* Y3GeSe2 (space group Immm): r²SCAN magnetic moment 0.00 μB/atom
* Tb3Al (space group Pm-3m): r²SCAN (remark: 4f moments left out; the magnetic order is undecided) magnetic moment 0.18 μB/atom
* orthorhombic cuprous nitrate (space group Pnma, orthorhombic): HSE06+D3 magnetic moment 0.00 μB/atom
* monoclinic Cs5KO7Ti2 (space group P21, monoclinic): r²SCAN magnetic moment 0.00 μB/atom
* tetragonal Co3CuFe8 (space group P4/mmm, tetragonal): r²SCAN magnetic moment 2.25 μB/atom
* rhombohedral AlGa2LaOP4Zn (space group R3m, rhombohedral): HSE magnetic moment 0.00 μB/atom
* tetragonal Ga2LiSbTe2 (space group I-4m2, tetragonal): r²SCAN+rVV10 magnetic moment 0.00 μB/atom
* In11S16 (space group P-4m2): r²SCAN magnetic moment 0.00 μB/atom